a-InGaZnO$_{4}$ at a low density of 4.75 g/cm³, Ga atom (bonded to 4 O; 3.52 Å from the defect) at an O vacancy (charge +2; the missing O was bonded to 1 In and 2 Ga; nearest metals Ga at 1.9 Å, Ga at 2.0 Å, In at 2.4 Å, Ga at 3.3 Å and Ga at 3.5 Å) by r2SCAN (remark: not checked against measurements; a learned potential made the glass; without the cell's charged background, about 0.2 eV higher per unit of positive charge; with the core hole its sign may differ) => initial-state Ga 1s core-level binding energy shift relative to the Ga average in the defect-free film 0.75 eV, initial-state gallium 1s core-electron binding energy minus that of the same atom without the defect 0.74 eV